DFT results

rev-vdW-DF2 predicts that Al(N(CH$_{3}$)$_{2}$)2Cl* on Al-terminated NiAl(100) has an adsorption-induced change in zero-point energy of 0.05 eV, an adsorption-induced work function change at a coverage of one adsorbate per 1.0 nm² of -0.15 eV and a largest harmonic frequency of the adsorbed species of 2993 cm⁻¹.
rev-vdW-DF2 gives SiCl$_{4}$/Rh(100) an adsorption-induced change in zero-point energy of 0.01 eV, a Bader charge on the adsorbate (net) of 0.01 e, an adsorption-induced work function change at a coverage of one adsorbate per 1.16 nm² of -0.73 eV and a largest harmonic frequency of the adsorbed species of 592 cm⁻¹.